Computed values

[HISS] N vacancy near the interface of SiO2 on Si3N4 (model 2), 4.9 Å inside amorphous Si₃N₄ from interface 2, site with 3 bonds to Si, EF set at EV of amorphous Si₃N₄, exchange with N₂ molecules (remark: one site in one model; the carrier is trapped on other atoms nearby; its rebonding leaves an atom further out short of a bond; not checked against measurements): formation energy (q = +2) = -0.33 eV
[LAK on r2SCAN geometries] CdTe (F-43m) with In replacing 1.56% of the Cd atoms (2.3×10²⁰ cm⁻³), non-SOC calculation, ordered array of charge-neutral dopants, undoped r2SCAN+rVV10 cell parameters (remark: not checked against measurements; its carriers are neither clearly free nor bound): ΔEV on doping (host-core aligned) = -0.013 eV, fraction of spectral weight preserved at the valence band edge = 99 %, In contribution to the valence band maximum = 0.1 %, valence band edge spin splitting (minority minus majority) = 0.002 eV, doping-induced conduction band edge shift (aligned at the host cores) = -0.077 eV, band-unfolding weight of the CBM state = 87 %
[HSE06 ΔSCF on r2SCAN+rVV10 geometries] fluorinated wurtzite-phase ZnO(10-10) carrying 11.9 F/nm², F atom (in F5Mo; bonded to Mo; one of 3 alike) of reacted MoF6 (split into F5MoO (with O from the slab, on Zn) and F (on Zn)), coverage 0.75 × 10¹⁴ cm⁻² (remark: not checked against measurements; the surface is metastable, as it has a lower form; other products may be lower; less sure, as electrons probably drifted into a level that the hole pulls down): ΔBE(F 1s) vs. F bonded to Mo in MoF₆(g) = -1.08 eV
[DFT (r2SCAN)] trigonal Pd₂Al₃ (P-3m1), unsupported 1.9-nm-thick nanosheet with (10-10) faces, made, 16 atomic planes, top and bottom surfaces terminated by aluminum (remark: not checked against measurements): excess energy with respect to bulk at 0 K with metallic aluminum as the reference for surplus atoms = 0.152 eV atom⁻¹, excess energy per unit nominal surface area at 0 K with metallic aluminum as the reference for surplus atoms = 1.45 J m⁻²
[r2SCAN+rVV10] AlN(0001) with 3/4 ML F, relative to top-layer Al, etch step *AlF2 + *N + HF(g) + H2O(g) → *AlF2-F + *N-H + H2O(g) (HF splitting its H-F bond over AlF2 and N, with H2O as the proton's relay), simulation box with 1.00 nm² in-plane area (remark: the polar slab has an unscreened field; the saddle covers only a later part of the step): ZPE correction to Ea (adsorbed state → TS) = -0.15 eV, ΔZPE (separated reactants → TS) = 0.08 eV
[ωB97M-V/C-PCM//B3LYP-D4] combined attack of HF and H₃O⁺ on a ScCl₂(H₂O)-NHSc(OH)₂(H₂O) cluster representing ScN with Sc–N bond rupture in aqueous medium, 3 additional explicit water molecules, 1 M preassociated etchant, incoming ligand binds to the metal first (remark: this method missed its lab check; a structure keeps a stray imaginary mode; rough, as its top isn't a saddle; the metal has fewer neighbors than in many solids, so may react far more easily than its film; the metal may hold too few waters; ωB97M-V's barriers on metals are below measured ones; forms with a further bridge, which can be much lower, were left out): effective activation Gibbs energy at 25 °C (maximum rise above the lowest preceding minimum, reactants included) = 78.0 kJ/mol, log10(k_Eyring/s⁻¹) per bond at 25 °C with 1 mol/L pre-associated etchant = -0.9
[ωB97M-V//ωB97X-D3(BJ)] the gas-phase oxygen transfer Mo(EtCp)2 + N2O → MoO(EtCp)2 + N2: Eckart κ(T) at T = 100 °C for the highest TS of the reaction on the singlet surface = 1, Eckart κ(T) at T = 200 °C for the highest TS of the reaction on the singlet surface = 1, Eckart κ(T) at T = 300 °C for the highest TS of the reaction on the singlet surface = 1, Eckart κ(T) at T = 400 °C for the highest TS of the reaction on the singlet surface = 1
[rev-vdW-DF2 with HSE06 band edges] monoclinic As₂Se₃, Cd_As, at the 4e position coordinated by 3 Se atoms, mean bond length 2.42 Å, using elemental reservoirs (remark: not checked against measurements): formation energy for EF in the middle of the band gap = 0.10 eV, lowest-formation-energy charge state at midgap = -1 e
[dielectric-dependent range-separated hybrid r2SCAN] Sb substitutional at the Se site of freestanding single-layer 2H-WSe₂ (remark: a charge is only barely stable; such values missed their lab check): E(1+/0) - E_VBM = 0.12 eV, E_CBM - E(1+/0) = 2.45 eV, vacuum-aligned ε(+1/0) = -5.64 eV
[hybrid DFT (HSE06)] cubic In₂O₃, Co_In, charge -1, spin 3/2, on the In site with 6 O at a mean 2.19 Å, about C2 symmetry, nucleus: Co with 6 O at 2.09 to 2.24 Å, part of the defect and with the most spin (remark: not checked against measurements): ⁵⁹Co NQCC = 66.0 MHz, η_EFG = 0.86
[r2SCAN+rVV10//rev-vdW-DF2] bond cleavage in CoH(PF₃)₄* yielding Co(PF₃)₄* and H* on the Co/Si-terminated (100) facet of CoSi decorated with Si adatoms at 12.8 nm⁻², slab area 1.56 × 10⁻¹⁴ cm² per cell (remark: the same calculation in rev-vdW-DF2 missed its lab check on clean surfaces' barriers; no saddle was found on the path; the slab's lower magnetic state isn't used): maximum energy along the proposed reaction path, relative to the adsorbed reactant = 0.70 eV, energy of the highest point on the proposed reaction path with respect to the isolated adsorbed products = 1.79 eV, apparent barrier along the proposed path, referenced to the gas-phase reactant = 0.00 eV
[B3LYP-D4/C-PCM] second transition state in the aqueous cleavage of the Si-H bond of Si(OSiH3)(SiH3)2-H (a cluster model of silicon's native oxide) by NH2O⁻, 3 further explicit waters, etchant at 1 mol/L, associative path; at this point: Si-H breaks and H transfer: distance between the central Si and the leaving H = 2.234 angstrom, unsigned wavenumber of the imaginary mode = 402 cm^-1
[harmonic transition-state theory on r2SCAN+rVV10//rev-vdW-DF2] reaction H2* + Cl* → HCl* + H* on Si-terminated tetragonal WSi2(112) precovered with 8.0 Cl per nm², slab area 1.24 × 10⁻¹⁴ cm² per cell (remark: the same calculation in rev-vdW-DF2 missed its lab check on clean surfaces' barriers; the surface itself rearranges; the layer rearranges into a lower form than its reference; the layer has a lower arrangement that the search missed; the barrier may be too high, as the path starts above the reactants' lowest state; may include a further rebuilding of the surface; DFT didn't follow the whole path): log₁₀(k1/s⁻¹), forward step, per site with θ = 1 for each adsorbed reactant, T = 200 °C = -4.8, log₁₀(k1/s⁻¹), forward step, per site with θ = 1 for each adsorbed reactant, T = 300 °C = -2.4, log₁₀(k1/s⁻¹), forward step, per site with θ = 1 for each adsorbed reactant, T = 400 °C = -0.8
[r2SCAN+rVV10] Pca2_1 ZrO₂ (100) slab in vacuum (6 cation layers), Lu-doped in the outermost cation plane, 2 Zr replaced and 1 O removed per 1×2 cell of 51 Å², no adsorbates, polar axis c (remark: not checked against measurements; the doped film is only metastable; the k-mesh can miss a band edge; 4f levels left out): ionisation potential of the dopant-side surface = 7.04 eV, ionization potential on the side away from the dopants = 7.58 eV, E_vac − E_CBM at the surface near the dopants = 3.05 eV, electron affinity Eea of the film face away from the dopants = 3.59 eV, theoretical band gap (counting any surface states) = 4.0 eV
[DFT (r2SCAN)] amorphous oxide of Ga and Zn in the atomic ratio 1:1, Zn atom (bonded to 4 O; 3.36 Å from the defect) at interstitial H (charge +1; as a hydroxyl; nearest metals Ga at 2.4 Å, Zn at 2.6 Å, Ga at 3.2 Å, Zn at 3.4 Å and Zn at 3.6 Å) (remark: not checked against measurements; a learned potential made the glass; includes a lasting rearrangement of the glass; without the cell's charged background, about 0.2 eV higher per unit of positive charge; with the core hole its sign may differ): initial-state Zn 1s core-level shift (CLS) from the mean Zn binding energy in the defect-free film = 0.20 eV, defect-induced initial-state shift in the Zn 1s binding energy of the same atom = 0.07 eV
[RPBE on rescaled r2SCAN geometries] Ta5N6 (P63/mcm), O trapped at a vacancy of Ta, the lowest of the inequivalent Ta sites, O next to 2 Ta and 4 N (remark: not checked against measurements; the real crystal is probably full of vacancies, unlike this ideal one; includes the vacancy's move to another kind of site; a site further from the vacancy may bind it more): Eb of interstitial O to the vacancy (no ZPE, Eb > 0 for attraction) = -0.06 eV, zero-point-corrected vacancy binding energy E_bind of interstitial O (ZPE from r2SCAN, positive when binding is favorable) = -0.06 eV